Computed values

- α-phase AlF$_{3}$(11$\bar{2}$0), reaction Al* + 3 F* → Al vacancy + AlF3(g) at a top Al atom (originally bonded to 5 F), 1.39 nm² cell: rev-vdW-DF2//r2SCAN+rVV10 (remark: not checked against measurements) ΔE$_{des}$ of the etch product 3.52 eV
- LaF$_{3}$(0001) surface, reaction La(HCOO)3* → La vacancy + La(HCOO)3(g) at a top La atom (originally bonded to 9 F), 1.33 nm² cell: ωB97M-V//r2SCAN+rVV10 (remark: not checked against measurements) ΔE$_{des}$ of the etch product 6.59 eV
- amorphous GaF3, reaction Ga(CH3)* + 2 F* → Ga vacancy + GaF2(CH3)(g) at a top Ga atom (originally bonded to 5 F), 1.39 nm² cell: ωB97M-V//r2SCAN+rVV10 (remark: not checked against measurements; one site of one small amorphous model) ΔE$_{des}$ of the etch product 3.14 eV
- β-ZrF$_{4}$ ($\bar{1}$11) surface, reaction ZrCl2* + 2 F* → Zr vacancy + ZrF2Cl2(g) at a top Zr atom (originally bonded to 6 F), 1.80 nm² cell: RPBE//r2SCAN+rVV10 (remark: not checked against measurements) ΔE$_{des}$ of the etch product -0.09 eV